Task: estimate the ωB97X-D3(BJ) result for gaseous CoCp(NMe3)⁻ (quartet, in loosely held pieces, anion of: (cyclopentadienyl)(trimethylamine)cobalt) (remark: the ion is at best metastable).
Answer: shortest Co–C distance 2.219 angstrom and cobalt–nitrogen distance 4.868 angstrom

Q: What does ωB97X-D3(BJ) give for gaseous Co(EtCp)F⁻ (triplet, anion of: (ethylcyclopentadienyl)fluorocobalt)?
A: The minimum center–ligand bond length r(Co–C) is 2.182 angstrom, the center-to-ligand d_max(Co–C) is 2.204 angstrom, the cobalt–fluorine distance is 1.863 angstrom and the EtCp-Co-F angle is 177 degrees.